CsNaInBi (R3m) by LDA → formation energy -0.27 eV/atom
Mn4CdGaC2 (P-6m2) by r²SCAN → formation energy -0.13 eV/atom
BeCu2SiTeSe3 (Pm) by PET-OMat-S (machine-learned potential) → formation energy -0.24 eV/atom
NaSrCoH6 (F-43m) by MACE-MPA-0 (machine-learned potential) → formation energy -0.47 eV/atom